Calculated properties

Within rev-vdW-DF2//r²SCAN+rVV10, CO on mono-H-terminated Si(100)-(2×1), both dimer atoms carrying one H each (adsorbed without dissociation, 0.85/nm²) (remark: not checked against measurements; at best metastable, as a reacted form is lower in r2SCAN+rVV10) is found to have an adsorption energy (negative if bound) of -0.14 eV.

CH-precovered Ru(0001) (13.8 CH per nm²) with adsorbed CH4 (1.02 nm² surface supercell) was studied in r²SCAN+rVV10//rev-vdW-DF2 (remark: the same calculation in rev-vdW-DF2 missed its lab check on clean surfaces), where its adsorption energy E_ads (negative = bound) equals -0.17 eV and its adsorption energy penalty vs. the clean surface (positive = weaker binding) equals 0.01 eV.

Within RPA@PBEsol//r²SCAN+rVV10, H2O on fluorinated β-Ga2O3(010) (2.9 terminal F and 8.7 bridging F per nm²) (adsorbed without dissociation, 0.73/nm²) (remark: not checked against measurements; the surface is metastable, as it has a lower form) is found to have an adsorption energy (negative if bound) of -1.52 eV.

MgCp2 adsorbed on dried amorphous SiO2, with strained, exposed Si and 1.4 free OH per nm² (coverage 0.69 per nm², intact) was studied in rev-vdW-DF2//r²SCAN+rVV10 (remark: the same calculation in r2SCAN+rVV10 missed its lab check; partly dissociated, with a bond stretched by over 18%; one small patch, and a learned potential made the glass; the surface is metastable, as it has a lower form; at best metastable, as a reacted form is lower in r2SCAN+rVV10), where its adsorption energy (negative if bound) equals -1.05 eV.

Within ωB97M-V//r²SCAN+rVV10, AsH3/anatase-TiO2(101), clean surface (adsorbed without dissociation, 0.86/nm²) (remark: not checked against measurements) is found to have an adsorption energy (negative if bound) of -0.58 eV.

Within r²SCAN+rVV10//rev-vdW-DF2, HCOOH on Cl/Mo(110) at an Cl precoverage of 5.3 atoms/nm² (1.12 nm² surface supercell) (remark: the same calculation in rev-vdW-DF2 missed its lab check on clean surfaces; the layer rearranges into a higher form than its reference, and a lower one may exist) is found to have an adsorption energy E_ads (negative = bound) of -1.22 eV and an adsorption energy penalty vs. the clean surface (positive = weaker binding) of 0.71 eV.

Within HSE06-D3//r²SCAN+rVV10, N2O/a-Si3N4 (4.3 NH2 nm⁻², 4.3 NH nm⁻²) (adsorbed without dissociation, 0.86/nm²) (remark: not checked against measurements; one small patch, and a learned potential made the glass; the surface is metastable, as it has a lower form) is found to have an adsorption energy (negative if bound) of -0.38 eV.

CH3NCH2 on Ir(111) was studied in r²SCAN+rVV10//rev-vdW-DF2 (remark: the same calculation in rev-vdW-DF2 missed its lab check), where its adsorption energy E_ads (negative = bound) equals -2.27 eV and its E_f [CH4(g)/NH3(g)/H2(g) reference] equals 1.22 eV.